DFT results

PbTiAlSnO6 in Pm, no. 6 by r2SCAN meta-GGA (remark: doubtful: the cell and its end members may not have kept one structure) → alloy formation enthalpy from the Amm2 parent compounds PbTi2SnO6 and PbAl2SnO6 73.65 meV atom⁻¹